First-principles data

formula	space group	case	method	remark	result
Sr3B2N4	Pm-3m	(210) surface	r²SCAN+rVV10	perhaps lowered by a distortion	surface energy σ 1.3 J/m²
Cd$_{15}$SnGe$_8$Si$_8$P$_{32}$(101)	P$\bar{4}$	-	r2SCAN	may be polar	surface energy σ 0.7 J/m²
FeIr$_2$(013)	Immm	-	r2SCAN	-	surface energy σ 2.2 J/m²
NaBaBe$_3$As$_3$	P4/nmm	-	r²SCAN+rVV10	-	formation enthalpy -0.7 eV atom⁻¹
NiAgAl$_2$	Fm$\bar{3}$m	-	r2SCAN	-	formation enthalpy -0.2 eV atom⁻¹
CdZn2Sn3N6	Pc	-	r²SCAN+rVV10	-	magnetic moment per atom 0.0 μB per atom
Fe$_2$PtB$_2$(010)	Cmmm	-	r2SCAN	-	surface energy σ 2.2 J/m²
Ce$_3$Si$_6$N$_{11}$	P4bm	neutral vacant nitrogen site	r2SCAN	-	change in total cell magnetization due to one vacancy 1 μB
Ba$_2$ZnNiO$_5$	Imma	-	r²SCAN+U	-	formation enthalpy -1.9 eV atom⁻¹
La$_3$AuMo$_6$O$_{24}$	P1	-	r²SCANh	-	mean atomic volume 15 Å³ per atom
Fe$_3$(BO$_3$)$_2$	Pnnm	-	HSE06	-	mean atomic volume 10 Å³ per atom
Mg$_8$FeGa$_8$Al$_7$O$_{32}$	C2	-	r2SCAN	-	formation enthalpy -2.8 eV atom⁻¹
FeCoPt	Imm2	-	r2SCAN	-	largest atom-resolved magnetic moment 3.18 μB; μ$_{0M}$ 1.62 T; abs((N_↑ − N_↓)/(N_↑ + N_↓)) at E$_F$ 43 %; E(lowest non-FM order) − E(FM) 35 meV per magnetic atom
InSiS(0001)	R$\bar{3}$m	-	r²SCAN+rVV10	-	VBM depth below vacuum 6.2 eV
K$_3$NbTeS$_3$	P1	-	r²SCAN+rVV10	-	formation enthalpy -1.3 eV atom⁻¹
Li$_7$O$_2$F$_3$	I4/mmm	-	r²SCAN+rVV10	-	formation enthalpy -2.4 eV atom⁻¹